Task: estimate the HSE result for a (11-20)-oriented surface of AuAg3In in R3m (10.4 Å slab).
Answer: calculated VBM–CBM gap 0.00 eV

Task: estimate the HSE result for Hf8C2N3 in C2/m.
Answer: calculated VBM–CBM gap 0.00 eV

Q: What does r2SCAN+D3(BJ) give for CaMn2O8 in P-3m1?
A: The calculated VBM–CBM gap is 1.87 eV.

Task: estimate the HSE result for the (11-20) surface of Hg3ZnTe4 in R3m (4.5 Å film).
Answer: calculated VBM–CBM gap 2.18 eV